Simulation summary

| Crystal | Symmetry | Case | Theory | Average electron effective mass [m_e] |
|---|---|---|---|---|
| Zr3SiO8 | P-43m | +2.4% uniaxial strain along [110] | DFT (r2SCAN) | 2.83 |